Computed values

We ran LDA+SOC on Zr$_2$MoS$_6$ (C2/m) and found that its electronic density of states near the Fermi level (within about 0.2 eV) is 0.700 states/eV per atom, its maximum spin magnetic moment on a single atom is 0.633 Bohr magnetons and its largest magnitude of the atomic orbital moment μ$_L$ is 0.042 Bohr magnetons.

When VPt$_3$ (Pm$\bar{3}$m) is calculated with vdW-DF-cx (remark: without LO-TO splitting), the highest optical phonon frequency at Γ is 188 cm-1.